Relaxed structures from a DFT study of these cases:
- an O vacancy with added H near the interface of Al2SiO5 on GaN(0001)
- an O vacancy near the interface of Al2SiO5 on GaN(0001)

They can include metastable forms and reference structures, such as a clean host or a free molecule. Learned potentials proposed many of the starting structures, and made any amorphous part.

A periodic cell (Al30Ga75H5N75O75Si15, charge +3), relaxed in r2SCAN:
275
Lattice="11.4785 0 0 -0.4415 11.47 0 0.5053 -0.5656 23.5528" pbc="T T T"
N 3.589 0.922 0.038
N 4.98 6.293 -0.002
N 0.993 10.132 0.038
N 0.475 1.66 0.067
N 2.708 3.959 0.083
N 8.075 5.549 0.082
N 10.28 7.839 0.052
N 7.243 8.613 0.059
N 9.381 10.871 0.084
Ga 8.456 0.714 0.518
Ga 5.384 1.499 0.498
Ga 7.57 3.736 0.576
Ga 4.517 4.51 0.582
Ga 1.425 5.289 0.628
Ga 9.877 6.004 0.62
Ga 3.638 7.533 0.578
Ga 0.586 8.324 0.647
Ga 5.852 9.835 0.586
Ga 2.808 10.56 0.612
Ga 2.249 2.191 0.699
Ga 10.698 2.995 0.675
Ga 6.712 6.832 0.653
Ga 8.948 9.08 0.734
Ga -0.33 11.375 0.726
N 8.469 0.679 2.5
N 5.399 1.441 2.486
N 7.598 3.733 2.541
N 5.848 9.874 2.548
N 2.294 2.185 2.626
N 10.69 2.968 2.617
N 4.517 4.488 2.557
N 1.429 5.286 2.583
N 9.827 6.029 2.581
N 6.729 6.803 2.605
N 3.618 7.552 2.556
N 0.564 8.322 2.586
N 2.756 10.611 2.571
N -0.346 11.37 2.646
N 8.951 9.093 2.652
Ga 6.713 0.181 3.183
Ga 3.647 0.919 3.205
Ga 8.91 2.455 3.192
Ga 5.833 3.218 3.18
Ga 2.754 3.99 3.196
Ga 11.147 4.758 3.221
Ga 8.052 5.515 3.199
Ga 4.95 6.276 3.182
Ga 1.88 7.052 3.239
Ga 10.279 7.808 3.235
Ga 7.161 8.59 3.219
Ga 4.079 9.335 3.19
Ga 1.001 10.104 3.241
Ga 9.352 10.89 3.238
Ga 0.532 1.688 3.262
N 4.948 6.274 5.147
N 6.718 0.168 5.155
N 3.634 0.92 5.174
N 0.537 1.68 5.215
N 8.921 2.444 5.167
N 5.835 3.212 5.155
N 2.745 3.977 5.164
N 11.146 4.744 5.176
N 8.052 5.505 5.171
N 1.868 7.049 5.191
N 10.271 7.817 5.189
N 7.157 8.582 5.178
N 4.071 9.339 5.159
N 0.985 10.109 5.196
N 9.361 10.88 5.193
Ga 11.571 -0.105 5.839
Ga 8.474 0.666 5.815
Ga 5.392 1.432 5.797
Ga 2.311 2.197 5.811
Ga 10.69 2.963 5.793
Ga 7.598 3.717 5.779
Ga 4.508 4.495 5.773
Ga 1.434 5.258 5.796
Ga 9.829 6.028 5.776
Ga 6.708 6.787 5.763
Ga 3.642 7.554 5.795
Ga 0.558 8.331 5.83
Ga 8.929 9.086 5.798
Ga 5.826 9.853 5.799
Ga 2.751 10.605 5.821
N 4.5 4.49 7.747
N 9.845 6.03 7.737
N 6.705 6.774 7.731
N 11.556 -0.114 7.82
N 8.475 0.652 7.796
N 5.382 1.427 7.772
N 2.297 2.19 7.793
N 10.691 2.959 7.766
N 7.6 3.706 7.784
N 1.434 5.257 7.756
N 3.646 7.543 7.752
N 0.57 8.345 7.795
N 8.931 9.075 7.763
N 5.819 9.845 7.769
N 2.74 10.598 7.796
Ga 5.795 3.215 8.349
Ga 8.07 5.533 8.266
Ga 7.156 8.561 8.347
Ga 6.698 0.149 8.401
Ga 3.62 0.903 8.411
Ga 0.522 1.675 8.399
Ga 8.949 2.425 8.364
Ga 2.744 3.986 8.391
Ga 11.157 4.744 8.361
Ga 4.941 6.266 8.39
Ga 1.889 7.042 8.385
Ga 10.281 7.821 8.368
Ga 4.055 9.309 8.428
Ga 9.346 10.837 8.445
Ga 0.986 10.123 8.477
N 8.105 5.517 10.241
N 11.168 4.739 10.336
N 1.902 7.037 10.325
N 10.313 7.814 10.325
N 7.15 8.522 10.295
N 6.672 0.15 10.38
N 3.609 0.911 10.383
N 0.485 1.675 10.38
N 8.939 2.444 10.414
N 5.808 3.234 10.374
N 2.744 3.988 10.376
N 4.955 6.24 10.374
N 4.044 9.283 10.389
N 9.288 10.827 10.449
N 0.97 10.163 10.519
Ga 7.597 3.747 10.592
Ga 9.862 6.042 10.841
Ga 6.731 6.743 10.824
Ga 2.267 2.193 10.894
Ga 0.602 8.311 10.947
Ga 5.819 9.788 10.932
Ga 8.409 0.662 11.009
Ga 5.359 1.428 10.959
Ga 10.708 2.994 10.99
Ga 4.48 4.506 11.046
Ga 1.447 5.291 10.956
Ga 8.899 8.985 11.027
Ga 11.47 -0.081 11.062
Ga 3.64 7.514 11.112
Ga 2.805 10.591 11.121
H 8.885 8.555 12.51
O 6.952 6.021 12.623
O 9.831 5.802 12.742
O 5.941 9.6 12.722
O 5.301 1.677 12.838
O 2.172 2.169 12.771
O 1.042 8.168 12.767
O 11.012 0.412 12.917
O 8.167 0.9 12.897
O 11.035 3.187 12.909
O 4.255 4.2 12.944
O 1.219 5.449 12.869
O 3.601 7.04 12.879
O 3.369 10.592 12.888
H 6.154 6.087 13.193
Al 0.558 1.806 13.532
Al 11.172 4.86 13.469
Al 3.78 2.332 13.628
Al 8.366 5.91 13.706
Al 6.694 1.266 13.837
Al 2.163 6.697 13.766
Al 9.483 0.187 13.923
O 8.082 10.074 14.103
Si 0.602 8.851 14.168
Si 6.425 9.841 14.187
O 10.526 8.955 14.376
O 1.353 10.254 14.389
Si 2.865 10.895 14.372
Si 4.313 4.845 14.469
O 3.377 0.996 14.703
O 8.644 4.62 14.828
O 5.598 5.757 14.829
O 8.081 7.25 14.809
O 6.356 -0.199 14.882
O 7.002 2.49 14.971
Al 8.95 8.799 14.97
O 2.982 5.582 15.105
O 1.149 7.569 15.092
O 0.682 1.7 15.207
O 4.099 3.335 15.155
O 11.15 5.27 15.241
O 5.973 8.723 15.242
O 9.577 0.77 15.505
Al 6.444 7.101 15.605
O 3.567 10.35 15.813
Si 9.714 4.763 15.985
Al 0.121 6.75 16.433
Si 6.623 2.5 16.51
O 8.841 9.403 16.527
Al 5.594 -0.333 16.612
Al 1.028 0.786 16.571
O 5.27 1.538 16.745
Al 3.554 2.415 16.737
O 10.074 3.354 16.725
O 0.745 10.535 16.825
O 1.79 3.501 16.871
O 9.638 6.119 16.919
Al 2.779 5.043 16.952
Al 9.452 1.466 17.051
O 6.556 3.961 17.14
O 2.644 0.972 17.316
O 7.692 1.632 17.442
O 1.464 6.162 17.411
O 6.652 6.863 17.379
O 11.149 8.11 17.432
Al 2.647 10.647 17.394
Al 11.711 3.235 17.591
O 3.88 6.652 17.641
O 6.542 10.251 17.656
O 11.294 1.401 17.848
O 3.982 3.896 17.769
Si 8.142 9.807 17.875
Si 0.367 9.421 17.963
Al 8.5 6.747 18.249
O 2.01 9.062 18.19
O 4.212 10.84 18.18
O 9.291 -0.191 18.35
Si 5.313 6.954 18.426
Al 2.381 7.326 18.447
Al 5.561 4.093 18.575
O 8.286 8.441 18.779
O 11.277 4.148 18.992
O 5.096 8.371 19.119
O 9.171 2.545 19.214
O 8.798 5.305 19.241
Al 5.454 10.137 19.198
O 11.192 10.218 19.164
Al 10.743 0.205 19.274
Al 7.548 1.732 19.347
O 5.562 5.673 19.395
O 6.209 2.829 19.591
Si 9.761 4.062 19.574
O 7.039 0.094 19.956
O 2.066 6.936 20.045
O 10.682 0.928 20.921
O 5.328 10.017 21.067
O 10.141 3.753 21.191
O 1.732 -0.39 21.283
O 7.721 2.028 21.271
O 1.423 2.568 21.304
O 2.332 4.726 21.315
O 9.374 7.331 21.266
O 8.028 9.871 21.314
O 4.626 2.618 21.388
O 0.223 5.991 21.439
O 4.088 6.673 21.441
O 6.345 7.539 21.365
O 0.236 8.628 21.434
O 2.924 9.009 21.366
Si 6.252 2.946 21.494
O 6.674 4.499 21.459
Si 2.46 6.351 21.491
Si 6.731 10.798 21.478
Al 9.46 2.13 21.62
Al 0.464 4.227 21.599
Al 5.704 5.915 21.589
Al 4.608 8.455 21.608
Al 7.93 8.163 21.719
Al 0.85 0.988 21.766
Al 3.063 3.2 21.787
Si 10.86 7.302 21.842
Si 1.515 9.577 21.815
H 4.042 0.353 22.569
H 8.536 4.999 22.614
H 9.893 10.23 22.618
N 7.174 -0.338 23.248
N 6.332 2.692 23.395
N 2.331 6.52 23.355
N 9.466 1.931 23.477
N 11.687 4.16 23.52
N 4.627 8.738 23.528

A periodic cell (Al30Ga75H5N75O75Si15, net moment 1 μB), relaxed in r2SCAN:
275
Lattice="11.4785 0 0 -0.4415 11.47 0 0.5053 -0.5656 23.5528" pbc="T T T"
N 3.591 0.929 0.021
N 10.283 7.848 0.045
N 7.241 8.616 0.036
N 0.997 10.139 0.027
N 0.474 1.667 0.054
N 2.704 3.966 0.074
N 8.08 5.556 0.064
N 9.384 10.876 0.07
Ga 8.457 0.722 0.506
Ga 5.389 1.502 0.49
Ga 3.646 7.535 0.548
Ga 7.573 3.742 0.559
Ga 4.518 4.52 0.57
Ga 1.423 5.296 0.628
Ga 9.879 6.01 0.611
Ga 6.703 6.832 0.623
Ga 0.586 8.333 0.647
Ga 5.853 9.842 0.569
Ga 2.817 10.562 0.597
Ga 2.25 2.197 0.69
Ga 10.696 3.004 0.661
Ga 8.942 9.084 0.722
Ga -0.329 11.382 0.717
N 8.473 0.688 2.482
N 5.402 1.45 2.47
N 7.601 3.743 2.518
N 4.519 4.498 2.541
N 3.623 7.559 2.533
N 5.852 9.883 2.53
N 2.297 2.194 2.613
N 10.694 2.98 2.599
N 1.431 5.293 2.577
N 9.831 6.038 2.566
N 6.729 6.811 2.578
N 0.567 8.331 2.58
N 8.952 9.099 2.637
N 2.761 10.618 2.554
N -0.342 11.379 2.633
Ga 6.718 0.19 3.177
Ga 3.652 0.927 3.199
Ga 8.912 2.467 3.183
Ga 5.837 3.229 3.17
Ga 2.76 3.998 3.197
Ga 11.147 4.768 3.223
Ga 8.052 5.526 3.189
Ga 4.954 6.285 3.177
Ga 1.888 7.061 3.233
Ga 10.28 7.814 3.235
Ga 7.161 8.593 3.211
Ga 4.085 9.34 3.182
Ga 1.007 10.114 3.237
Ga 9.353 10.898 3.231
Ga 0.533 1.7 3.257
N 6.724 0.182 5.143
N 8.926 2.461 5.141
N 5.841 3.228 5.132
N 8.055 5.52 5.149
N 4.956 6.283 5.138
N 4.078 9.346 5.147
N 3.64 0.93 5.16
N 0.541 1.694 5.204
N 2.754 3.988 5.159
N 11.148 4.756 5.172
N 1.877 7.059 5.179
N 10.275 7.824 5.183
N 7.162 8.588 5.166
N 0.993 10.118 5.185
N 9.367 10.89 5.178
Ga 11.577 -0.094 5.835
Ga 8.486 0.69 5.808
Ga 5.399 1.456 5.794
Ga 2.316 2.207 5.812
Ga 10.686 2.974 5.801
Ga 7.603 3.734 5.783
Ga 4.522 4.504 5.788
Ga 1.439 5.268 5.798
Ga 9.821 6.034 5.791
Ga 6.717 6.792 5.778
Ga 3.652 7.561 5.797
Ga 0.564 8.338 5.829
Ga 8.931 9.097 5.799
Ga 5.835 9.864 5.794
Ga 2.761 10.616 5.818
N 7.606 3.728 7.745
N 9.832 6.035 7.744
N 6.713 6.783 7.735
N 3.655 7.552 7.75
N 11.566 -0.104 7.807
N 8.496 0.688 7.768
N 5.388 1.466 7.754
N 2.303 2.199 7.786
N 10.688 2.971 7.761
N 4.519 4.501 7.753
N 1.442 5.269 7.753
N 0.577 8.351 7.788
N 8.935 9.091 7.757
N 5.831 9.862 7.758
N 2.75 10.611 7.788
Ga 8.054 5.519 8.343
Ga 6.716 0.19 8.357
Ga 3.638 0.918 8.408
Ga 0.521 1.69 8.394
Ga 8.927 2.473 8.414
Ga 5.843 3.246 8.408
Ga 2.76 3.995 8.391
Ga 11.158 4.753 8.361
Ga 4.955 6.275 8.414
Ga 1.899 7.052 8.392
Ga 10.282 7.827 8.365
Ga 7.163 8.566 8.358
Ga 4.067 9.32 8.42
Ga 9.347 10.864 8.435
Ga 0.994 10.132 8.476
N 6.7 0.211 10.299
N 11.176 4.749 10.327
N 8.081 5.526 10.282
N 1.916 7.045 10.336
N 10.32 7.821 10.312
N 7.153 8.545 10.305
N 3.628 0.911 10.385
N 0.494 1.682 10.37
N 8.936 2.479 10.399
N 5.848 3.259 10.386
N 2.75 3.991 10.368
N 4.956 6.249 10.393
N 4.065 9.288 10.382
N 9.3 10.853 10.429
N 0.984 10.163 10.512
Ga 9.847 6.045 10.829
Ga 5.844 9.856 10.846
Ga 5.388 1.462 10.936
Ga 2.275 2.194 10.879
Ga 6.732 6.762 10.913
Ga 0.6 8.313 10.948
Ga 8.423 0.705 10.992
Ga 10.698 2.998 10.977
Ga 7.62 3.782 11.029
Ga 4.5 4.493 11.047
Ga 1.45 5.29 10.95
Ga 8.914 9.011 11.01
Ga 11.483 -0.075 11.05
Ga 3.655 7.517 11.126
Ga 2.821 10.589 11.116
H 8.97 8.65 12.498
H 7.702 3.936 12.607
O 6.017 10.194 12.604
O 9.879 5.796 12.722
O 5.31 1.643 12.836
O 2.173 2.12 12.755
O 6.886 6.442 12.753
O 1.015 8.148 12.77
O 11.049 0.389 12.925
O 8.227 0.939 12.905
O 11.061 3.18 12.904
O 4.18 4.131 12.933
O 1.244 5.437 12.868
O 3.625 7.092 12.926
O 3.339 10.454 12.894
Al 0.569 1.798 13.524
Al 11.19 4.852 13.472
Al 3.772 2.262 13.609
Al 8.342 5.753 13.579
Al 6.728 1.281 13.815
Al 2.178 6.673 13.784
Al 9.519 0.169 13.907
Si 6.464 9.968 14.079
O 8.123 10.062 14.082
Si 0.582 8.806 14.182
Al 6.304 7.049 14.366
O 10.517 8.907 14.432
O 1.349 10.196 14.438
Si 2.867 10.812 14.37
Si 4.272 4.754 14.459
O 3.38 0.91 14.663
O 8.114 7.155 14.713
O 8.708 4.559 14.803
O 5.9 8.662 14.788
O 5.541 5.596 14.89
Al 8.906 8.699 14.943
O 6.426 -0.172 14.953
O 6.992 2.489 14.983
O 4.044 3.252 15.149
O 2.951 5.524 15.102
O 1.158 7.534 15.099
O 0.716 1.721 15.204
O 11.183 5.246 15.253
O 9.623 0.763 15.488
O 3.598 10.317 15.828
Si 9.729 4.768 15.98
Al 0.106 6.738 16.448
Si 6.635 2.499 16.521
O 8.782 9.371 16.479
Al 5.607 -0.318 16.626
Al 1.052 0.804 16.567
O 5.281 1.54 16.773
Al 3.565 2.43 16.763
O 10.08 3.36 16.758
O 0.768 10.558 16.848
O 1.8 3.509 16.924
O 9.673 6.117 16.924
Al 9.47 1.45 17.027
Al 2.801 5.067 16.966
O 6.59 3.938 17.184
O 2.669 0.977 17.311
O 7.715 1.62 17.444
O 1.468 6.173 17.429
O 11.164 8.131 17.417
Al 2.663 10.644 17.391
Al 11.712 3.247 17.613
O 3.889 6.621 17.675
O 6.716 6.791 17.656
O 6.53 10.202 17.652
O 11.307 1.403 17.85
O 4.006 3.897 17.764
Si 8.15 9.777 17.852
Si 0.385 9.425 17.965
Al 8.416 6.747 18.223
O 2.026 9.066 18.193
O 4.219 10.847 18.195
O 9.312 -0.203 18.301
Si 5.338 6.922 18.474
Al 2.413 7.33 18.456
Al 5.57 4.104 18.59
O 8.371 8.476 18.804
O 11.294 4.131 19.039
O 8.817 5.313 19.246
O 5.008 8.343 19.185
Al 5.453 10.095 19.188
O 11.212 10.221 19.172
Al 10.744 0.196 19.254
Al 7.551 1.728 19.34
O 9.171 2.545 19.265
O 5.415 5.622 19.516
O 6.214 2.823 19.602
Si 9.76 4.074 19.588
O 7.063 0.083 19.929
O 2.059 6.962 20.056
O 10.685 0.925 20.903
O 5.345 10.026 21.058
O 10.135 3.766 21.21
O 1.731 -0.378 21.277
O 7.709 1.998 21.279
O 1.425 2.573 21.291
O 2.329 4.734 21.302
O 9.38 7.332 21.27
O 6.353 7.523 21.331
O 2.933 9.048 21.349
O 8.038 9.876 21.314
O 4.624 2.641 21.382
O 0.225 5.999 21.435
O 0.241 8.636 21.43
Si 6.259 2.947 21.49
O 6.712 4.491 21.465
Al 5.689 5.893 21.498
Si 2.45 6.359 21.493
O 4.072 6.693 21.473
Si 6.746 10.811 21.461
Al 9.455 2.131 21.59
Al 0.46 4.233 21.581
Al 4.612 8.456 21.561
Al 7.929 8.162 21.693
Al 0.844 0.997 21.756
Al 3.06 3.212 21.782
Si 10.864 7.311 21.839
Si 1.519 9.589 21.807
H 4.044 0.359 22.553
H 8.542 5.003 22.596
H 9.895 10.234 22.604
N 7.177 -0.331 23.232
N 6.33 2.694 23.385
N 2.32 6.526 23.351
N 9.471 1.936 23.452
N 11.691 4.167 23.505
N 5.483 5.723 23.511
N 4.632 8.743 23.499

A periodic cell (Al30Ga75H5N75O75Si15, charge +3), relaxed in r2SCAN:
275
Lattice="11.4785 0 0 -0.4415 11.47 0 0.5053 -0.5656 23.5528" pbc="T T T"
N 3.583 0.929 0.04
N 4.978 6.3 0.005
N 0.994 10.137 0.043
N 0.465 1.667 0.067
N 2.702 3.965 0.081
N 8.067 5.556 0.087
N 10.28 7.843 0.06
N 7.244 8.614 0.065
N 9.379 10.875 0.091
Ga 8.453 0.723 0.513
Ga 5.379 1.501 0.496
Ga 7.566 3.74 0.569
Ga 4.506 4.519 0.591
Ga 1.417 5.294 0.626
Ga 9.873 6.006 0.622
Ga 3.634 7.541 0.581
Ga 5.855 9.843 0.587
Ga 2.806 10.569 0.615
Ga 2.239 2.198 0.7
Ga 10.683 3.004 0.663
Ga 6.709 6.838 0.663
Ga 0.586 8.329 0.65
Ga 8.947 9.085 0.742
Ga -0.333 11.382 0.728
N 8.46 0.693 2.496
N 5.389 1.453 2.485
N 7.588 3.745 2.537
N 2.282 2.198 2.628
N 10.677 2.982 2.61
N 4.505 4.503 2.564
N 1.417 5.297 2.584
N 9.817 6.04 2.584
N 6.719 6.815 2.614
N 3.61 7.563 2.559
N 0.556 8.333 2.589
N 5.842 9.887 2.551
N 2.748 10.625 2.573
N -0.355 11.383 2.648
N 8.942 9.104 2.661
Ga 6.705 0.198 3.183
Ga 3.637 0.934 3.205
Ga 8.899 2.47 3.193
Ga 5.824 3.23 3.179
Ga 2.741 4.002 3.2
Ga 11.134 4.768 3.225
Ga 8.042 5.526 3.203
Ga 4.941 6.288 3.19
Ga 1.869 7.062 3.24
Ga 10.271 7.816 3.238
Ga 7.152 8.601 3.226
Ga 4.07 9.348 3.187
Ga 0.991 10.117 3.242
Ga 9.341 10.907 3.237
Ga 0.517 1.705 3.262
N 6.706 0.194 5.156
N 3.62 0.94 5.175
N 0.517 1.703 5.217
N 8.904 2.467 5.165
N 5.823 3.232 5.152
N 2.729 3.995 5.168
N 11.127 4.76 5.183
N 8.037 5.525 5.177
N 4.936 6.291 5.16
N 1.852 7.064 5.192
N 10.258 7.829 5.193
N 7.143 8.598 5.191
N 4.055 9.357 5.155
N 0.969 10.126 5.196
N 9.344 10.905 5.194
Ga 11.557 -0.084 5.836
Ga 8.461 0.697 5.824
Ga 5.377 1.458 5.801
Ga 2.292 2.215 5.811
Ga 10.665 2.981 5.809
Ga 7.583 3.737 5.79
Ga 4.494 4.506 5.777
Ga 1.415 5.274 5.801
Ga 9.81 6.042 5.79
Ga 6.697 6.801 5.776
Ga 3.624 7.574 5.789
Ga 0.543 8.347 5.831
Ga 8.923 9.108 5.789
Ga 5.807 9.881 5.786
Ga 2.735 10.626 5.816
N 3.62 7.568 7.747
N 11.541 -0.089 7.816
N 8.459 0.696 7.807
N 5.363 1.465 7.773
N 2.273 2.21 7.792
N 10.656 2.982 7.785
N 7.58 3.739 7.778
N 4.483 4.502 7.751
N 1.411 5.275 7.762
N 9.816 6.046 7.757
N 6.689 6.797 7.771
N 0.548 8.364 7.797
N 8.927 9.106 7.754
N 5.791 9.883 7.753
N 2.721 10.622 7.79
Ga 8.054 5.53 8.311
Ga 7.145 8.623 8.293
Ga 6.678 0.188 8.392
Ga 3.602 0.928 8.406
Ga 0.495 1.701 8.4
Ga 8.903 2.479 8.427
Ga 5.8 3.247 8.391
Ga 2.723 4.001 8.392
Ga 11.134 4.763 8.379
Ga 4.895 6.277 8.361
Ga 1.865 7.061 8.386
Ga 10.262 7.837 8.375
Ga 4.033 9.335 8.419
Ga 9.329 10.875 8.436
Ga 0.968 10.145 8.47
N 8.059 5.569 10.325
N 1.886 7.056 10.324
N 10.295 7.83 10.334
N 7.136 8.609 10.251
N 6.652 0.188 10.367
N 3.586 0.929 10.38
N 0.457 1.698 10.379
N 5.794 3.263 10.377
N 2.718 4.005 10.374
N 11.137 4.764 10.354
N 4.919 6.26 10.386
N 4.022 9.305 10.378
N 9.271 10.859 10.437
N 8.886 2.511 10.46
N 0.953 10.18 10.509
Ga 6.681 6.833 10.567
Ga 5.337 1.465 10.939
Ga 2.24 2.209 10.893
Ga 7.541 3.812 10.921
Ga 9.841 6.067 10.897
Ga 0.586 8.33 10.944
Ga 5.787 9.842 10.91
Ga 11.457 -0.063 11.048
Ga 8.393 0.702 10.995
Ga 10.677 3.011 11.007
Ga 1.426 5.31 10.954
Ga 8.89 9.021 11.005
Ga 4.459 4.506 11.051
Ga 3.612 7.547 11.129
Ga 2.783 10.612 11.115
H 8.863 8.561 12.477
O 5.913 9.62 12.692
O 5.295 1.653 12.833
O 2.155 2.123 12.77
O 7.312 4.424 12.759
O 9.836 5.734 12.793
O 1.02 8.169 12.756
O 11.011 0.374 12.912
O 8.157 0.849 12.893
O 11.045 3.161 12.927
O 4.198 4.154 12.926
O 1.231 5.441 12.869
O 3.586 7.06 12.883
O 3.336 10.563 12.885
H 6.979 3.792 13.43
Al 0.547 1.766 13.544
Al 11.211 4.826 13.496
Al 3.758 2.292 13.621
Al 8.35 5.531 13.721
Al 6.675 1.185 13.821
Al 2.172 6.678 13.779
Al 9.481 0.111 13.893
O 8.069 10.008 14.073
Si 0.586 8.829 14.164
Si 6.412 9.788 14.16
Si 4.318 4.804 14.441
O 10.508 8.918 14.374
O 1.339 10.224 14.42
Si 2.854 10.858 14.378
O 7.997 7.068 14.531
O 3.379 0.958 14.705
O 5.642 5.63 14.789
Al 8.897 8.622 14.808
O 6.365 -0.254 14.878
O 6.985 2.465 14.914
O 8.724 4.468 15.008
O 4.09 3.295 15.14
O 3.002 5.56 15.099
O 1.149 7.549 15.084
O 0.69 1.663 15.219
O 5.972 8.638 15.175
O 11.227 5.217 15.27
O 9.581 0.718 15.465
Al 6.444 7.005 15.496
O 3.584 10.322 15.813
Si 9.841 4.712 16.076
Al 0.146 6.755 16.448
O 8.692 9.069 16.426
Si 6.686 2.48 16.486
Al 5.619 -0.363 16.6
Al 1.095 0.8 16.599
O 5.338 1.514 16.729
Al 3.622 2.402 16.74
O 10.172 3.322 16.851
O 1.805 3.476 16.936
Al 2.799 5.024 16.944
O 9.733 6.123 16.924
O 0.8 10.551 16.872
Al 9.521 1.376 17.021
O 6.605 3.936 17.115
O 2.713 0.973 17.331
O 6.696 6.833 17.296
O 7.776 1.639 17.43
O 1.494 6.154 17.415
O 11.188 8.133 17.427
Al 2.692 10.636 17.406
O 3.913 6.641 17.615
O 6.58 10.233 17.597
Al 0.292 3.198 17.733
O 4.032 3.896 17.737
Si 8.158 9.704 17.772
O 11.335 1.358 17.893
Si 0.428 9.414 17.99
O 9.395 -0.311 18.19
Al 8.521 6.742 18.204
O 2.067 9.049 18.196
O 4.263 10.83 18.176
Si 5.367 6.943 18.363
Al 2.431 7.312 18.444
Al 5.606 4.095 18.546
O 8.304 8.42 18.786
O 11.318 4.113 19.13
O 5.169 8.36 19.058
O 8.821 5.293 19.202
Al 5.52 10.114 19.168
O 11.249 10.177 19.21
Al 10.751 0.129 19.273
Al 7.539 1.734 19.349
O 9.168 2.53 19.332
O 5.621 5.678 19.346
O 6.194 2.812 19.568
Si 9.759 4.061 19.626
O 7.123 0.058 19.913
O 2.078 6.941 20.038
O 10.666 0.897 20.907
O 5.357 10.014 21.036
O 1.739 -0.381 21.296
O 7.665 1.99 21.292
O 1.408 2.565 21.301
O 10.098 3.784 21.251
O 2.337 4.721 21.306
O 9.383 7.313 21.275
O 8.055 9.862 21.33
O 4.61 2.582 21.387
O 6.639 4.485 21.446
O 0.253 6.005 21.448
O 4.089 6.677 21.432
O 6.348 7.54 21.372
O 0.244 8.631 21.447
O 2.934 9.025 21.365
Si 6.226 2.931 21.513
Si 2.454 6.347 21.486
Si 6.758 10.793 21.467
Al 9.429 2.123 21.58
Al 0.455 4.228 21.58
Al 5.701 5.92 21.605
Al 4.613 8.464 21.615
Al 7.939 8.153 21.723
Al 0.832 0.986 21.765
Al 3.053 3.192 21.786
Si 1.522 9.585 21.821
Si 10.869 7.306 21.852
H 4.032 0.362 22.572
H 8.538 5.008 22.619
H 9.889 10.23 22.625
N 7.172 -0.338 23.24
N 6.317 2.7 23.405
N 2.334 6.525 23.354
N 9.455 1.934 23.453
N 11.684 4.168 23.515
N 4.628 8.747 23.53
